Task: estimate the HSE06 result for RbCaLaCl₆ in P3̄1c.
Answer: theoretical VBM–CBM gap 6.76 eV

Task: estimate the r2SCAN result for Sr₂Cu₄BiSb₃ in P4̄m2.
Answer: interband contribution to ε_2 at 0.5 eV 28, interband contribution to ε_2 at 0.75 eV 18, interband contribution to ε_2 at 1 eV 11, interband contribution to ε_2 at 1.25 eV 6.1, interband contribution to ε_2 at 1.5 eV 4.1 and interband contribution to ε_2 at 2 eV 7.5

Task: estimate the r²SCAN+rVV10 result for Ra₂AgCl₆ in P2₁/c.
Answer: silver electric field gradient (V_zz) -7.65 ×10²¹ V/m², silver electric field gradient (EFG) asymmetry parameter 0.04, radium electric field gradient (V_zz) 9.41 ×10²¹ V/m² and radium electric field gradient (EFG) asymmetry parameter 0.67

Q: What does r²SCAN+rVV10 give for InPS₄ in P1̄?
A: The 24 component of the elastic stiffness tensor in Voigt notation is 4.2 GPa, the 25 component of the elastic stiffness tensor in Voigt notation is -0.5 GPa, the 26 component of the elastic stiffness tensor in Voigt notation is -2.4 GPa, the 34 component of the elastic stiffness tensor in Voigt notation is 3.1 GPa, the 35 component of the elastic stiffness tensor in Voigt notation is 0.8 GPa and the 36 component of the elastic stiffness tensor in Voigt notation is -0.2 GPa.

Q: What does r2SCAN give for Y2Rh3IrSi4 in P-4m2?
A: The shortest Ir–Si bond length is 2.39 Å, the shortest Rh–Si bond length is 2.39 Å and the shortest Y–Si bond length is 3.11 Å.

Task: estimate the r²SCAN+U result for CuSc₂NpO₈ in C2/m (remark: Its Cu is formally divalent, but has no moment here. Opposed spins weren't tried, and may lie lower and have a far wider gap, so this state and its values may be false).
Answer: shortest Cu–O bond length 1.83 Å, shortest Np–O bond length 1.85 Å and shortest Sc–O bond length 2.05 Å

Q: What does r2SCAN give for La8Co3Ir in Cm?
A: The bulk resistivity times mean free path along the axis where the product is largest is 49.7 ×10⁻¹⁶ Ω m².

Task: estimate the r²SCAN+rVV10 result for Ni₅AlTe₂ in I4/mmm.
Answer: ε′(633 nm) -3.4 and imaginary dielectric function ε_2(633 nm) 23